Calculated properties

r²SCAN run on BaMg2(BO3)2 (P-1) finished: 5p-projected electron count per Ba site in the occupied bands = 5.9, VBM-referenced center of mass of the occupied Ba 5p partial DOS = -10.47 eV, 2p-projected electron count per B site in the occupied bands = 1.1, VBM-referenced center of mass of the occupied B 2p partial DOS = -4.03 eV, 2p-projected electron count per O site in the occupied bands = 5.2, VBM-referenced center of mass of the occupied O 2p partial DOS = -2.42 eV
r²SCAN run on Ba3Zn2In2 (C2/m) finished: elastic stiffness C11 = 44.9 GPa, elastic stiffness C12 = 16.5 GPa, elastic stiffness C13 = 19.1 GPa, elastic stiffness C22 = 26.8 GPa, elastic stiffness C23 = 23.6 GPa, elastic stiffness C33 = 43.5 GPa